Computed values

1. In5Al2N3As4 [R3m]: r²SCAN density of states within about 0.4 eV of the Fermi level 0.071 states/eV per atom
2. Ni$_8$PdAu$_3$ [P$\bar{6}$m2]: DFT-LDA density of states within about 0.4 eV of the Fermi level 1.815 states/eV per atom, spin polarisation near the Fermi level -45.38 %, largest spin moment on one atom 0.600 μB
3. Au$_4$In$_3$Sn$_3$Sb$_2$ [R3m], biaxial ε$_∥$ = +0.5%, (0001) plane: GGA-PBEsol density of states within about 0.4 eV of the Fermi level 0.432 states/eV per atom, energy relative to the unstrained cell 0.186 meV/atom, mean in-plane stress, positive in tension 0.140 GPa
4. MnSn$_6$ [Cmcm]: vdW-DF-cx density of states within about 0.4 eV of the Fermi level 0.617 states/eV per atom, spin polarisation near the Fermi level -14.42 %, largest spin moment on one atom 3.607 μB
5. V$_2$Pt$_2$S$_6$TeSe [Cm], using the Nb$_2$Pt$_2$S$_6$TeSe cell parameters: vdW-DF density of states within about 0.4 eV of the Fermi level 0.344 states/eV per atom, spin polarisation near the Fermi level 50.88 %, largest spin moment on one atom 1.095 μB
6. ordered Sn$_{1.25}$Si$_{0.75}$Pb [P3m1]: r²SCAN density of states within about 0.4 eV of the Fermi level 0.195 states/eV per atom
7. Cd₄La₃CePd₈ [#166]: GGA-PBEsol density of states within about 0.4 eV of the Fermi level 1.280 states/eV per atom
8. Sr$_2$Mg$_2$SiGe [Pmma]: GGA-PBEsol density of states within about 0.4 eV of the Fermi level 0.167 states/eV per atom, energy relative to the P4mm order -0.044 meV/atom
9. ordered Ge$_{1.25}$Si$_{1.75}$C [Pm], uniaxial ε_[001] = +2%, ε$_⊥$ = 0: GGA-PBEsol density of states within about 0.4 eV of the Fermi level 0.125 states/eV per atom, energy relative to the unstrained cell 3.642 meV/atom, uniaxial stress, positive in tension 4.007 GPa
10. RuSn$_4$ [P3$_1$21]: BEEF-vdW density of states within about 0.4 eV of the Fermi level 0.516 states/eV per atom
11. Al$_2$TaC$_2$ [C2/c]: SCAN density of states within about 0.4 eV of the Fermi level 0.255 states/eV per atom
12. Mo$_2$HfPtSe$_8$ [P2/m], under 2 GPa: vdW-DF2 density of states within about 0.4 eV of the Fermi level 0.633 states/eV per atom
13. ZrCoGe [Pnma], biaxial ε$_∥$ = +0.5%, (001) plane: r2SCAN+SOC density of states within about 0.4 eV of the Fermi level 0.669 states/eV per atom
14. Co10CuPd [P-6m2]: optB88-vdW density of states within about 0.4 eV of the Fermi level 1.006 states/eV per atom, spin polarisation near the Fermi level -43.22 %, largest spin moment on one atom 1.657 μB
15. Sn7Pb6Si [R3m]: DFT-LDA density of states within about 0.4 eV of the Fermi level 0.218 states/eV per atom
16. PbAuBiSe$_3$ [P2$_1$/m]: TM density of states within about 0.4 eV of the Fermi level 0.237 states/eV per atom
17. Au2Ni2TeO6 [C2/m], on the lattice of Ag2Ni2TeO6: GGA-PBEsol density of states within about 0.4 eV of the Fermi level 0.306 states/eV per atom, spin polarisation near the Fermi level 37.63 %, largest spin moment on one atom 1.441 μB
18. La2MnO4 [Cmce], on the lattice of La2CuO4: GGA-PBEsol density of states within about 0.4 eV of the Fermi level 0.296 states/eV per atom, spin polarisation near the Fermi level -54.74 %, largest spin moment on one atom 3.215 μB
19. HfTi$_2$PdNi$_3$Sb$_4$ [Pm]: MS-B86bl density of states within about 0.4 eV of the Fermi level 0.452 states/eV per atom
20. Ti$_7$W$_6$O$_{30}$ [P3]: DFT-LDA density of states within about 0.4 eV of the Fermi level 0.283 states/eV per atom
21. GeIn$_4$STe$_6$ [P$\bar{3}$m1]: LDA (VWN) density of states within about 0.4 eV of the Fermi level 0.365 states/eV per atom
22. WCrO$_6$ [P4/nmm], under 10 GPa: revTPSS density of states within about 0.4 eV of the Fermi level 0.133 states/eV per atom
23. MgIn$_2$GaSn$_2$ [Ibam]: SOGGA11 (remark: doubtful) density of states within about 0.4 eV of the Fermi level 0.369 states/eV per atom
24. SnGe$_{12}$C$_3$ [Pm]: r²SCAN density of states within about 0.4 eV of the Fermi level 0.117 states/eV per atom